Computed values

Within DFT (LDA), a (010) slab of orthorhombic PbCdSnTe3 in Imm2, no. 44 (film 9.4 angstroms in thickness) (remark: doubtful: it includes the strain energy of another functional's geometry) is found to have a surface formation energy of 0.3 J/m^2.

A thin film exposing the (110) face of Rh5Ni (~8 Å thick ({100} of the parent cubic lattice), outermost Ni replaced by Co) was studied in HISS, where its total magnetic moment per atom equals 1.5 Bohr magnetons per atom.

Al_Ag^0 in tetragonal Ca2AgAl7 in P4mm, no. 99 (relative to the pure elements, supercell of 40 atoms) was studied in MACE-MPA-0 (machine-learned potential), where its defect formation energy equals 0.4 eV.

Within MN15-L, In_Sn in tetragonal CdSnS2 in P4/mmm, no. 123 (1 of 8 replaced) is found to have a N(E) within ~0.4 eV of E_F of 0.148 states/eV per atom.